formula; space group; system; method; remark; formation enthalpy [eV]
Ru3OsB8; Amm2; N_i^×, 36-atom cell, from the pure elements; DFT (LDA); -; 2.86
ordered Cs0.5Li0.5Br; P4/nmm; V_Br^× (6-fold site), 32-atom cell, from the pure elements; DFT (PBE); -; 4.14
InZnScO4; Imma; V_O^× (next to 2 In, 1 Sc and 1 Zn), 28-atom cell, from the pure elements; MACE-MPA-0 (machine-learned potential); -; 4.90
FeBiSc2O6; R3; Bi_Sc^× (site 1 of 2), 40-atom cell, from the pure elements; SCAN; doubtful: it includes the strain energy of another functional's geometry; 7.37